Computed values

At the r2SCAN meta-GGA level, BaCu4Zn9 (I4/mcm) shows a volume-specific absorption cross-section σ_abs/V of a small sphere in H₂O (400–700 nm) of 15 μm²/μm³ and a volume-specific absorption cross-section σ_abs/V of a small sphere in H₂O (700–1350 nm) of 4.4 μm²/μm³.